DFT results

monoclinic CrNi$_{3}$Ir (space group P2$_{1}$/m) by r²SCAN => theoretical band gap 0.00 eV
trigonal (NH$_{4}$)$_{2}$SnF$_{6}$ (space group P-3m1) by HSE => theoretical band gap 7.85 eV
tetragonal YFe$_{2}$SiB (space group I4mm) by r²SCAN => theoretical band gap 0.00 eV
monoclinic LiGd$_{2}$OsO$_{6}$ (space group P2$_{1}$/c) by r²SCAN => theoretical band gap 1.37 eV
tetragonal PdAgAu (space group I4mm) by HSE => theoretical band gap 0.00 eV
rhombohedral NiCo$_{3}$Cr$_{8}$S$_{16}$ (space group R3m) by HSE => theoretical band gap 1.67 eV
cubic Fr$_{2}$NiH$_{6}$ (space group Fm-3m) by HSE => theoretical band gap 4.49 eV
FrCrN2 (space group Fd-3m) by HSE => theoretical band gap 0.00 eV
tetragonal BaMg$_{2}$Bi$_{2}$ (space group I4/mmm) by HSE => theoretical band gap 0.56 eV
tetragonal CuSnAs$_{2}$ (space group I-42d) by HSE => theoretical band gap 0.00 eV
orthorhombic GeNb$_{3}$Te$_{6}$ (space group Pnma) by HSE => theoretical band gap 0.00 eV
tetragonal Pd$_{14}$InSb (space group P4/mmm) by HSE => theoretical band gap 0.00 eV